Computed values

* Ga-Zn-O in the amorphous phase (Ga:Zn at. ratio 2:1), Zn atom (neighbours O at 1.99, 2.02 and 2.04 Å; H at 1.71 Å; nearest metal Zn at 2.90 Å; 1.71 Å from the defect) at an O vacancy with one H 3.0 Å away (charge 0; as H on metal; the missing O was bonded to 2 Ga and 2 Zn; the metals nearest to the vacant site are Ga at 1.9 Å, Zn at 2.1 Å, Ga at 2.1 Å, Zn at 3.2 Å and Ga at 3.2 Å): DFT-r2SCAN (remark: a learned potential made the glass; this form is never the stable one in HSE06) s-like net spin within the atom's PAW radius 0.010 electrons, p spin population ρ_p inside the atom's PAW sphere 0.012 electrons, n_d↑ − n_d↓ in the atom's PAW sphere 0.005 electrons
* non-crystalline In–Ga–Zn oxide with [In]:[Ga]:[Zn] = 2:1:1, In atom (neighbours O at 2.09, 2.12 and 2.17 Å; H at 1.91 Å; nearest metal Ga at 3.17 Å; 1.71 Å from the defect) with the most spin in its sphere at an O vacancy holding one H (charge 0; as H on metal; the missing O was bonded to 2 In and 1 Ga; nearest metals In at 1.7 Å, Ga at 2.0 Å, In at 2.2 Å, Zn at 3.8 Å and In at 3.9 Å): HSE06 on r2SCAN geometries (remark: a learned potential made the glass; it may ionize in a larger cell; this form is never the stable one in HSE06) s-like net spin within the atom's PAW radius 0.083 electrons, p spin population ρ_p inside the atom's PAW sphere 0.050 electrons, n_d↑ − n_d↓ in the atom's PAW sphere 0.012 electrons
* amorphous In-Ga-Zn oxide (In:Ga:Zn = 2:1:3), In atom (neighbours O at 2.06, 2.09, 2.16, 2.16 and 2.19 Å; nearest metal Zn at 2.99 Å; 4.42 Å from the defect) at an O vacancy with one H 3.0 Å away (charge 0; as H on metal; the missing O was bonded to 2 In and 2 Zn; the metals nearest to the vacant site are In at 1.8 Å, Zn at 2.1 Å, Zn at 2.1 Å, Zn at 2.5 Å and Zn at 3.4 Å): HSE06 on r2SCAN geometries (remark: a learned potential made the glass; the structure isn't a minimum in HSE06; this form is never the stable one in HSE06) s-like net spin within the atom's PAW radius 0.003 electrons, p spin population ρ_p inside the atom's PAW sphere 0.002 electrons, n_d↑ − n_d↓ in the atom's PAW sphere 0.001 electrons
* non-crystalline In–Ga–Zn oxide with [In]:[Ga]:[Zn] = 4:2:3, O atom (neighbours Ga at 1.90 Å (which has 4 O), Zn at 1.95 Å (4 O), In at 2.13 Å (4 O); 2.39 Å from the defect) at an O vacancy with one H 3.1 Å away (charge 0; as H on metal; the missing O was bonded to 1 In, 1 Ga and 2 Zn; the metals nearest to the vacant site are Zn at 1.9 Å, In at 2.2 Å, In at 2.4 Å, Ga at 2.7 Å and Ga at 3.4 Å): LAK on r2SCAN geometries (remark: a learned potential made the glass; it may ionize in a larger cell; this form is never the stable one in HSE06) s-like net spin within the atom's PAW radius 0.005 electrons, p spin population ρ_p inside the atom's PAW sphere 0.044 electrons
* InGaZnO4 (amorphous, low density, 5.24 g/cm³), O atom (neighbours Zn at 1.90 Å (which has 4 O), In at 2.03 Å (5 O), In at 2.12 Å (3 O); 3.9 Å from the defect) at an O vacancy holding one H (charge 0; as H on metal; the missing O was bonded to 2 Ga and 1 Zn; nearest metals Ga at 1.8 Å, Ga at 1.8 Å, In at 3.0 Å, Zn at 3.1 Å and Zn at 4.0 Å): DFT-r2SCAN (remark: a learned potential made the glass; this form is never the stable one in HSE06) s-like net spin within the atom's PAW radius 0.006 electrons, p spin population ρ_p inside the atom's PAW sphere 0.055 electrons
* In-Ga-O in the amorphous phase (In:Ga at. ratio 1:5), Ga atom (neighbours O at 1.90, 1.91, 1.97, 2.00 and 2.03 Å; H at 2.02 Å; nearest metal Ga at 2.81 Å; 1.86 Å from the defect) at an O vacancy holding one H (charge 0; as H on metal; the missing O was bonded to 3 Ga; nearest metals Ga at 1.9 Å, Ga at 1.9 Å, Ga at 2.5 Å, Ga at 3.3 Å and Ga at 3.5 Å): LAK on r2SCAN geometries (remark: a learned potential made the glass; this form is never the stable one in HSE06) s-like net spin within the atom's PAW radius 0.004 electrons, p spin population ρ_p inside the atom's PAW sphere 0.004 electrons, n_d↑ − n_d↓ in the atom's PAW sphere 0.002 electrons
* In-Zn-O in the amorphous phase (In:Zn at. ratio 1:5), Zn atom (neighbours O at 1.91, 1.94, 1.98 and 2.00 Å; nearest metal Zn at 2.87 Å; 5.08 Å from the defect) at an O vacancy with one H 2.0 Å away (charge 0; as H on metal; the missing O was bonded to 4 Zn; the metals nearest to the vacant site are Zn at 1.9 Å, Zn at 1.9 Å, Zn at 2.3 Å, Zn at 2.4 Å and Zn at 3.4 Å): LAK on r2SCAN geometries (remark: a learned potential made the glass; it may ionize in a larger cell; this form is never the stable one in HSE06) s-like net spin within the atom's PAW radius 0.005 electrons, p spin population ρ_p inside the atom's PAW sphere 0.005 electrons, n_d↑ − n_d↓ in the atom's PAW sphere 0.003 electrons
* non-crystalline In–Ga–Zn oxide with [In]:[Ga]:[Zn] = 1:1:4, Zn atom (neighbours O at 2.01, 2.05 and 2.13 Å; H at 1.64 Å; nearest metal Zn at 2.79 Å; 1.64 Å from the defect) at an O vacancy with one H 2.3 Å away (charge 0; as H on metal; the missing O was bonded to 1 In and 3 Zn; the metals nearest to the vacant site are Zn at 1.7 Å, Zn at 1.8 Å, Zn at 1.8 Å, In at 2.3 Å and Ga at 3.6 Å): DFT-r2SCAN (remark: a learned potential made the glass; it may ionize in a larger cell; this form is never the stable one in HSE06) s-like net spin within the atom's PAW radius -0.005 electrons, p spin population ρ_p inside the atom's PAW sphere 0.006 electrons, n_d↑ − n_d↓ in the atom's PAW sphere 0.019 electrons
* non-crystalline In–Ga–Zn oxide with [In]:[Ga]:[Zn] = 3:1:1, In atom (neighbours O at 2.14, 2.16, 2.20, 2.21, 2.26 and 2.27 Å; nearest metal In at 3.04 Å; 3.78 Å from the defect) at an O vacancy holding one H (charge 0; as H on metal; the missing O was bonded to 3 In; nearest metals In at 2.0 Å, In at 2.1 Å, In at 2.1 Å, Ga at 3.5 Å and In at 3.8 Å): LAK on r2SCAN geometries (remark: a learned potential made the glass; it may ionize in a larger cell; this form is never the stable one in HSE06) s-like net spin within the atom's PAW radius 0.003 electrons, p spin population ρ_p inside the atom's PAW sphere 0.001 electrons, n_d↑ − n_d↓ in the atom's PAW sphere 0.001 electrons
* non-crystalline In–Ga–Zn oxide with [In]:[Ga]:[Zn] = 1:1:2, In atom (neighbours O at 2.06, 2.13, 2.15 and 2.23 Å; H at 1.93 Å; nearest metal Zn at 3.03 Å; 1.93 Å from the defect) at an O vacancy holding one H (charge 0; as H on metal; the missing O was bonded to 2 In and 2 Zn; nearest metals In at 2.0 Å, Zn at 2.1 Å, In at 2.2 Å, Zn at 2.2 Å and Zn at 3.5 Å): DFT-r2SCAN (remark: a learned potential made the glass; this form is never the stable one in HSE06) s-like net spin within the atom's PAW radius 0.008 electrons, p spin population ρ_p inside the atom's PAW sphere 0.009 electrons, n_d↑ − n_d↓ in the atom's PAW sphere 0.004 electrons
* amorphous Ga-Zn oxide (Ga:Zn = 1:1), H atom (neighbours Ga at 1.60 Å (which has 3 O), Ga at 2.02 Å (3 O); nearest O at 2.60 and 2.70 Å) at an O vacancy holding one H (charge 0; as H on metal; the missing O was bonded to 2 Ga and 2 Zn; nearest metals Ga at 1.7 Å, Ga at 1.9 Å, Zn at 2.2 Å, Zn at 2.4 Å and Zn at 3.5 Å): HSE06 on r2SCAN geometries (remark: a learned potential made the glass; this form is never the stable one in HSE06) s-like net spin within the atom's PAW radius 0.017 electrons
* non-crystalline In–Ga–Zn oxide with [In]:[Ga]:[Zn] = 5:1:6, Zn atom (neighbours O at 1.94, 1.99 and 2.02 Å; H at 1.58 Å; nearest metal In at 2.95 Å; 1.58 Å from the defect) at an O vacancy holding one H (charge 0; as H on metal; the missing O was bonded to 2 In and 2 Zn; nearest metals In at 1.7 Å, In at 2.1 Å, Zn at 2.5 Å, Zn at 2.7 Å and Zn at 2.9 Å): DFT-r2SCAN (remark: a learned potential made the glass; it may ionize in a larger cell; this form is never the stable one in HSE06) s-like net spin within the atom's PAW radius 0.015 electrons, p spin population ρ_p inside the atom's PAW sphere 0.015 electrons, n_d↑ − n_d↓ in the atom's PAW sphere 0.003 electrons
* In-Ga-O in the amorphous phase (In:Ga at. ratio 2:1), H atom (neighbours Ga at 1.61 Å (which has 3 O), In at 2.07 Å (4 O); nearest O at 2.46 and 2.53 Å) at an O vacancy holding one H (charge 0; as H on metal; the missing O was bonded to 2 In and 2 Ga; nearest metals In at 1.8 Å, Ga at 2.1 Å, In at 2.5 Å, Ga at 2.9 Å and In at 3.0 Å): LAK on r2SCAN geometries (remark: a learned potential made the glass; it may ionize in a larger cell; this form is never the stable one in HSE06) s-like net spin within the atom's PAW radius 0.024 electrons
* amorphous Ga-Zn oxide (Ga:Zn = 5:1), O atom (neighbours Ga at 1.86 Å (which has 5 O), Ga at 1.86 Å (3 O), Zn at 1.99 Å (5 O); 3.25 Å from the defect) at an O vacancy (charge +1; the missing O was bonded to 3 Ga; nearest metals Ga at 1.9 Å, Ga at 2.1 Å, Ga at 2.9 Å, Ga at 3.0 Å and Zn at 3.5 Å): LAK on r2SCAN geometries (remark: a learned potential made the glass; this form is never the stable one in HSE06) s-like net spin within the atom's PAW radius 0.004 electrons, p spin population ρ_p inside the atom's PAW sphere 0.041 electrons
* glassy Ga2O3, O atom (neighbours Ga at 1.79 Å (which has 4 O), Ga at 1.87 Å (5 O), Ga at 2.02 Å (4 O); 2.72 Å from the defect) at an O vacancy holding one H (charge 0; as H on metal; the missing O was bonded to 3 Ga; nearest metals Ga at 1.5 Å, Ga at 1.7 Å, Ga at 2.7 Å, Ga at 2.8 Å and Ga at 3.4 Å): LAK on r2SCAN geometries (remark: a learned potential made the glass; this form is never the stable one in HSE06) s-like net spin within the atom's PAW radius 0.006 electrons, p spin population ρ_p inside the atom's PAW sphere 0.046 electrons
* non-crystalline In–Ga–Zn oxide with [In]:[Ga]:[Zn] = 1:4:1, Ga atom (neighbours O at 1.85, 1.86, 1.92 and 2.00 Å; nearest metal In at 3.15 Å; 2.06 Å from the defect) at an O vacancy (charge +1; the missing O was bonded to 3 Ga; nearest metals Ga at 1.8 Å, Ga at 2.1 Å, Ga at 3.0 Å, Zn at 3.1 Å and Ga at 3.5 Å): HSE06 on r2SCAN geometries (remark: a learned potential made the glass; this form is never the stable one in HSE06) s-like net spin within the atom's PAW radius 0.011 electrons, p spin population ρ_p inside the atom's PAW sphere 0.011 electrons, n_d↑ − n_d↓ in the atom's PAW sphere 0.008 electrons
* In-Zn-O in the amorphous phase (In:Zn at. ratio 5:1), O atom (neighbours Zn at 1.92 Å (which has 4 O), In at 2.08 Å (5 O), In at 2.26 Å (6 O); 2.75 Å from the defect) at an O vacancy with one H 2.6 Å away (charge 0; as H on metal; the missing O was bonded to 3 In; the metals nearest to the vacant site are In at 2.0 Å, In at 2.1 Å, In at 2.3 Å, Zn at 3.3 Å and Zn at 3.3 Å): LAK on r2SCAN geometries (remark: a learned potential made the glass; it may ionize in a larger cell; this form is never the stable one in HSE06) s-like net spin within the atom's PAW radius 0.006 electrons, p spin population ρ_p inside the atom's PAW sphere 0.059 electrons
* non-crystalline In–Ga–Zn oxide with [In]:[Ga]:[Zn] = 1:2:1, In atom (neighbours O at 2.09, 2.12, 2.13, 2.16 and 2.34 Å; nearest metal Ga at 3.06 Å; 4.86 Å from the defect) at an O vacancy holding one H (charge 0; as H on metal; the missing O was bonded to 1 In, 1 Ga and 1 Zn; nearest metals Zn at 1.7 Å, Ga at 2.0 Å, In at 2.6 Å, Ga at 3.1 Å and Ga at 3.3 Å): DFT-r2SCAN (remark: a learned potential made the glass; it may ionize in a larger cell; this form is never the stable one in HSE06) s-like net spin within the atom's PAW radius 0.009 electrons, p spin population ρ_p inside the atom's PAW sphere 0.001 electrons, n_d↑ − n_d↓ in the atom's PAW sphere 0.000 electrons
* non-crystalline In–Ga–Zn oxide with [In]:[Ga]:[Zn] = 1:3:2, O atom (neighbours Ga at 1.82 Å (which has 3 O), Ga at 1.89 Å (4 O), Zn at 2.00 Å (3 O); 2.74 Å from the defect) with the most spin in its sphere at an O vacancy with one H 4.2 Å away (charge 0; as H on metal; the missing O was bonded to 2 In and 1 Ga; the metals nearest to the vacant site are Ga at 1.9 Å, Zn at 1.9 Å, Zn at 2.3 Å, In at 3.1 Å and Ga at 3.8 Å): HSE06 on r2SCAN geometries (remark: a learned potential made the glass; this form is never the stable one in HSE06) s-like net spin within the atom's PAW radius 0.008 electrons, p spin population ρ_p inside the atom's PAW sphere 0.104 electrons
* amorphous In-Ga oxide (In:Ga = 1:2), In atom (neighbours O at 2.13, 2.13, 2.13, 2.17, 2.34 and 2.51 Å; nearest metal Ga at 3.17 Å; 4.41 Å from the defect) at an O vacancy holding one H (charge 0; as H on metal; the missing O was bonded to 3 Ga; nearest metals Ga at 1.6 Å, Ga at 1.9 Å, Ga at 2.3 Å, In at 3.3 Å and In at 3.7 Å): HSE06 on r2SCAN geometries (remark: a learned potential made the glass; it may ionize in a larger cell; this form is never the stable one in HSE06) s-like net spin within the atom's PAW radius 0.007 electrons, p spin population ρ_p inside the atom's PAW sphere 0.002 electrons, n_d↑ − n_d↓ in the atom's PAW sphere 0.001 electrons
* amorphous In-Zn oxide (In:Zn = 1:1), Zn atom (neighbours O at 1.88, 1.90 and 1.95 Å; nearest metal In at 3.02 Å; 4.5 Å from the defect) at an O vacancy holding one H (charge 0; as H on metal; the missing O was bonded to 3 In; nearest metals In at 2.0 Å, In at 2.3 Å, Zn at 2.8 Å, In at 2.8 Å and Zn at 3.2 Å): DFT-r2SCAN (remark: a learned potential made the glass; it may ionize in a larger cell; this form is never the stable one in HSE06) s-like net spin within the atom's PAW radius 0.008 electrons, p spin population ρ_p inside the atom's PAW sphere 0.020 electrons, n_d↑ − n_d↓ in the atom's PAW sphere 0.014 electrons
* non-crystalline In–Ga–Zn oxide with [In]:[Ga]:[Zn] = 5:1:3, In atom (neighbours O at 2.11, 2.12, 2.13, 2.14 and 2.21 Å; nearest metal In at 3.09 Å; 5.58 Å from the defect) at an O vacancy holding one H (charge 0; as H on metal; the missing O was bonded to 1 Ga and 2 Zn; nearest metals Zn at 1.6 Å, Zn at 2.0 Å, Ga at 2.3 Å, In at 3.1 Å and Ga at 3.4 Å): DFT-r2SCAN (remark: a learned potential made the glass; it may ionize in a larger cell; this form is never the stable one in HSE06) s-like net spin within the atom's PAW radius 0.011 electrons, p spin population ρ_p inside the atom's PAW sphere 0.014 electrons, n_d↑ − n_d↓ in the atom's PAW sphere 0.010 electrons
* non-crystalline In–Ga–Zn oxide with [In]:[Ga]:[Zn] = 1:3:6, Zn atom (neighbours O at 1.95, 1.97, 2.00 and 2.12 Å; nearest metal Zn at 2.82 Å; 4.72 Å from the defect) at an O vacancy holding one H (charge 0; as H on metal; the missing O was bonded to 1 In, 2 Ga and 1 Zn; nearest metals Zn at 1.7 Å, Ga at 1.9 Å, Ga at 2.3 Å, In at 2.7 Å and Ga at 3.2 Å): HSE06 on r2SCAN geometries (remark: a learned potential made the glass; it may ionize in a larger cell; this form is never the stable one in HSE06) s-like net spin within the atom's PAW radius 0.010 electrons, p spin population ρ_p inside the atom's PAW sphere 0.014 electrons, n_d↑ − n_d↓ in the atom's PAW sphere 0.014 electrons
* In-Ga-O in the amorphous phase (In:Ga at. ratio 3:1), In atom (neighbours O at 2.09, 2.14, 2.14, 2.18, 2.19 and 2.47 Å; nearest metal In at 3.24 Å; 4.74 Å from the defect) at an O vacancy with one H 3.4 Å away (charge 0; as H on metal; the missing O was bonded to 2 In and 1 Ga; the metals nearest to the vacant site are In at 2.0 Å, In at 2.1 Å, In at 3.4 Å, In at 3.5 Å and In at 3.7 Å): LAK on r2SCAN geometries (remark: a learned potential made the glass; this form is never the stable one in HSE06) s-like net spin within the atom's PAW radius 0.002 electrons, p spin population ρ_p inside the atom's PAW sphere 0.001 electrons, n_d↑ − n_d↓ in the atom's PAW sphere 0.001 electrons
* non-crystalline In–Ga–Zn oxide with [In]:[Ga]:[Zn] = 2:3:1, In atom (neighbours O at 2.07, 2.09, 2.09, 2.16 and 2.59 Å; nearest metal Ga at 3.04 Å; 1.97 Å from the defect) at an O vacancy (charge +1; the missing O was bonded to 1 In and 2 Ga; nearest metals Ga at 1.8 Å, In at 2.0 Å, Ga at 2.2 Å, Zn at 3.0 Å and In at 3.2 Å): DFT-r2SCAN (remark: a learned potential made the glass; this form is never the stable one in HSE06) s-like net spin within the atom's PAW radius 0.026 electrons, p spin population ρ_p inside the atom's PAW sphere 0.034 electrons, n_d↑ − n_d↓ in the atom's PAW sphere 0.016 electrons
* non-crystalline In–Ga–Zn oxide with [In]:[Ga]:[Zn] = 3:2:1, Ga atom (neighbours O at 1.84, 1.85 and 1.87 Å; nearest metal In at 2.89 Å; 1.88 Å from the defect) with the most spin in its sphere at an O vacancy with one H 3.4 Å away (charge 0; as H on metal; the missing O was bonded to 2 In and 2 Ga; the metals nearest to the vacant site are Ga at 1.9 Å, In at 2.0 Å, Zn at 2.2 Å, Ga at 2.9 Å and Zn at 3.7 Å): LAK on r2SCAN geometries (remark: a learned potential made the glass; this form is never the stable one in HSE06) s-like net spin within the atom's PAW radius 0.073 electrons, p spin population ρ_p inside the atom's PAW sphere 0.077 electrons, n_d↑ − n_d↓ in the atom's PAW sphere 0.012 electrons
* non-crystalline In–Ga–Zn oxide with [In]:[Ga]:[Zn] = 2:1:2, In atom (neighbours O at 2.03, 2.13, 2.19 and 2.22 Å; H at 1.84 Å; nearest metal Zn at 3.12 Å; 1.84 Å from the defect) at an O vacancy holding one H (charge 0; as H on metal; the missing O was bonded to 2 In and 1 Zn; nearest metals Zn at 1.8 Å, In at 2.2 Å, In at 2.3 Å, Zn at 2.9 Å and Ga at 3.5 Å): LAK on r2SCAN geometries (remark: a learned potential made the glass; it may ionize in a larger cell; this form is never the stable one in HSE06) s-like net spin within the atom's PAW radius 0.026 electrons, p spin population ρ_p inside the atom's PAW sphere 0.024 electrons, n_d↑ − n_d↓ in the atom's PAW sphere 0.003 electrons
* In-Ga-O in the amorphous phase (In:Ga at. ratio 1:1), In atom (neighbours O at 2.04, 2.07 and 2.20 Å; nearest metal Ga at 3.03 Å; 1.58 Å from the defect) with the most spin in its sphere at an O vacancy with one H 3.2 Å away (charge 0; as H on metal; the missing O was bonded to 1 In and 2 Ga; the metals nearest to the vacant site are In at 1.6 Å, Ga at 2.0 Å, Ga at 2.7 Å, Ga at 3.5 Å and In at 3.7 Å): DFT-r2SCAN (remark: a learned potential made the glass; this form is never the stable one in HSE06) s-like net spin within the atom's PAW radius 0.156 electrons, p spin population ρ_p inside the atom's PAW sphere 0.116 electrons, n_d↑ − n_d↓ in the atom's PAW sphere -0.004 electrons